We ran HSEsol on monoclinic Ni5V (space group C2/m) (at the lattice parameters of TiNi5) and found that its calculated band gap is 0.00 eV.